With r²SCAN, we obtain for an O atom (bonded to 3 Ga; 3.35 Å from the defect) at an O vacancy (charge +2; the missing O was bonded to 1 In, 1 Ga and 1 Zn; nearest metals In at 2.3 Å, Zn at 2.4 Å, Ga at 2.7 Å, Zn at 2.9 Å and Zn at 3.5 Å) in InGaZnO4 in a low-density amorphous state at 4.75 g/cm³ (remark: not checked against measurements; a learned potential made the glass; includes a lasting rearrangement of the glass; without the cell's charged background, about 0.2 eV higher per unit of positive charge; with the core hole its sign may differ) an initial-state O 1s binding-energy shift (relative to its element's mean in the defect-free film) of 0.37 eV and an initial-state O 1s binding-energy shift (relative to the same atom without the defect) of -0.14 eV.